Calculations on the reaction P=O + H2 → P(H)-OH of one molecule with one P=O bond in BPSG oxide with atomic ratios B/Si = 3/14 and P/Si = 2/14 (simulation cell Si₂₈B₆P₄O₇₅) (at one 1.45 Å bond picked as typical, with the attacked P bonded to O at 1.45, O at 1.56, O at 1.56 and O at 1.58 Å, and the double bond's O to 1 P, with the molecule beside it, before it reacts) with r2SCAN+rVV10 (remark: the glass is a bond-switching model) yield a distance between the attacked P and the O of the double bond of 1.45 Å, a P–H distance (attacked atom to the molecule's attacking atom) of 3.11 Å, a distance between the molecule's attacking and transferred hydrogen atoms of 0.74 Å and a r(O···H), double-bond O to transferred H of 2.17 Å.